[r²SCAN] DyCoSi₃ (I4mm, no. 107), Hᵢ (remark: 4f moments left out): binding energy of one added H atom = -0.64 eV, volume that one added H atom takes up = 2.9 Å³, change of the cell's net moment with one H atom added = 0.00 μB
[PBEsol] Si: silicon with 2 Si added, in charge state +2, structure e219ac: energy from the start = -0.66 eV
[HSE] Cs₂LiScCl₆ (P3̄m1, no. 164): calculated least direct gap = 5.47 eV
[r²SCAN+rVV10] (110) BaPtGe surface (P2₁3, no. 198): surface energy = 1.01 J/m²
[r²SCAN+D4] Ge2SeS (Pmc21): formation energy = -0.25 eV per atom
[r²SCAN+rVV10] (010) Cs₂SnO₂ surface (P2₁/c, no. 14): ionization energy = 3.26 eV
[r²SCAN+rVV10] ThOI₂ (Cmcm, no. 63): magnetic moment = 0.00 μB per atom
[r²SCAN] La2BiO2 (I4/mmm): density = 7.27 g/cm³, energy above competing phases = -101 meV/atom, cohesive energy = 6.09 eV/atom, states at Fermi level = 0.15 per eV per atom